compound  symmetry  system  functional  result
TaSn₂S₂Se₄  No. 8  -  rVV10  volume 26.1 Å³ per atom
Cs2PbHgCl6  Fm-3m  -1.2% uniaxial strain along [111]  PET-MAD-S 1.6+D3(BJ) (machine-learned potential)  volume 32.4 Å³ per atom
NaGaCr₂O₈  No. 12  biaxial ε∥ = +3.6%, (100) plane  r2SCAN0  calculated smallest direct gap 4.564 eV
Sr₁₂Si₃GeO₄  No. 6  +3% axial strain along [001] at fixed cross-section  r2SCAN meta-GGA  mean electron effective mass 0.23 electron masses